First-principles data

With r2SCAN+rVV10, we obtain for t-Hf0.5Zr0.5O2:Sr (P42/nmc) with 6.25% Sr on the cation sublattice and 3.12% charge-compensating V_O on the O sublattice (clamped to the polar phase's (001) plane at +2% biaxial strain, in its own lowest orientation, one quasi-random Hf15Zr15Sr2O62 cell) (remark: the tetragonal cell is distorted, and is tetragonal only on average) a ⟨Z*⟩ of Sr of 2.60 e, a ⟨Z*⟩ of Hf of 5.19 e, a ⟨Z*⟩ of Zr of 5.28 e and a ⟨Z*⟩ of O of -2.62 e.
With r2SCAN+rVV10, we obtain for the polar Pca2₁ phase of Hf0.25Zr0.75O2 with 6.25 cat.% Sr and compensating vacancies on 3.12% of O sites (stress-free, one quasi-random Zr23Hf7Sr2O62 cell) a ⟨Z*⟩ of Sr of 2.64 e, a ⟨Z*⟩ of Zr of 5.29 e, a ⟨Z*⟩ of Hf of 5.22 e and a ⟨Z*⟩ of O of -2.64 e.